Computed values

Task: estimate the r²SCAN+rVV10 result for PdV2Te6 (C2/m).
Answer: nearest neighbours (Pd–Te) 2.61 Å and nearest neighbours (V–Te) 2.71 Å

Q: What does r2SCAN give for HfTi₄Ir (C2/m, No. 12)?
A: The nearest neighbours (Ti–Ir) is 2.57 Å, the nearest neighbours (Ti–Ti) is 2.69 Å and the nearest neighbours (Hf–Ir) is 2.76 Å.

Task: estimate the r2SCAN result for LaAc₂NpO₈ (P2/m, No. 10).
Answer: nearest neighbours (Np–O) 1.99 Å, nearest neighbours (La–O) 2.39 Å and nearest neighbours (Ac–O) 2.44 Å

Q: What does r2SCAN give for LaY₂Mg₉ (R3̄m, No. 166)?
A: The nearest neighbours (Mg–Mg) is 2.99 Å, the nearest neighbours (La–Mg) is 3.50 Å and the nearest neighbours (Y–Mg) is 3.51 Å.

Task: estimate the r2SCAN result for EuReN₃ (C2/c, No. 15).
Answer: nearest neighbours (Re–N) 1.75 Å and nearest neighbours (Eu–N) 2.39 Å

Q: What does r²SCAN+rVV10 give for Rb₂Te₃ (Pnma, No. 62)?
A: The nearest neighbours (Te–Te) is 2.84 Å and the nearest neighbours (Rb–Te) is 3.63 Å.

Task: estimate the r2SCAN result for BiGaO₂S (P4mm, No. 99).
Answer: nearest neighbours (Ga–O) 2.01 Å, nearest neighbours (Ga–S) 2.23 Å and nearest neighbours (Bi–O) 2.35 Å

Task: estimate the r2SCAN result for LiMn₅CoP₄ (Amm2, No. 38).
Answer: nearest neighbours (Co–P) 2.20 Å, nearest neighbours (Mn–P) 2.27 Å and nearest neighbours (Li–P) 2.65 Å